DFT results

At the TM level, Ca3In2O6 [I4/mmm] (on the lattice of Sr3In2O6) shows an onset of strong absorption (10 per μm) of 3.345 eV, a reflectance at 589 nm of 14.93 %, a refractive index at 589 nm of 2.193, an extinction coefficient at 589 nm of 0.342, a refractive index at 193 nm of 1.833 and an extinction coefficient at 193 nm of 1.446.